Calculated properties

Crystal; Case; Method; Remark; 8 eV total electron ionisation (EI) cross-section [Å²]; 10 eV total electron ionisation (EI) cross-section [Å²]; 12 eV total electron ionisation (EI) cross-section [Å²]; 15 eV total electron ionisation (EI) cross-section [Å²]; 20 eV total electron ionisation (EI) cross-section [Å²]; 30 eV total electron ionisation (EI) cross-section [Å²]
gaseous W(C2H4)(CO)4; name: tetracarbonyl(ethylene)tungsten; binary-encounter-Bethe (BEB) theory on G0W0 levels//ωB97X-D3(BJ); not checked against measurements; 0.0507; 1.05; 2.17; 3.93; 8.59; 15.9
gaseous Pt(CO)2(py); name: dicarbonyl(pyridine)platinum; binary-encounter-Bethe (BEB) theory on G0W0 levels//ωB97X-D3(BJ); not checked against measurements; 0.00889; 1.01; 2.57; 5.17; 10.6; 18.7